Computed values

When S migration by the vacancy mechanism in 4H-SiC [P63mc] (path: the lowest for long-range travel within one plane, on Si's site, paired with a vacancy of Si, charge +1) is calculated with r2SCAN meta-GGA (remark: a rival form or path lies close; the supercell may bias an open shell's anisotropy; not checked against measurements), the dE_m/dε for in-plane biaxial strain, (001) plane (ε > 0 in tension) is -237 meV/%, the min. dE_m/dε over orientations (uniaxial stress ∥ [100], tensile ε > 0) is -193 meV/% and the upper limit over orientations of the slope of hopping barrier versus tensile strain, uniaxial loading along [100] is 80 meV/%.
We ran DFT (PBEsol) on V migration by the interstitial mechanism in Si2N2O [Cmc21] (path: the lowest for long-range travel along one line, charge +2) (remark: a rival form or path lies close; the supercell may bias an open shell's anisotropy; not checked against measurements) and found that its dE_m/dε for in-plane biaxial strain, (001) plane (ε > 0 in tension) is -109 meV/% and its strain sensitivity of the diffusion (migration) barrier, ∂E_m/∂ε, uniaxial stress along [100], tension positive is 10 meV/%.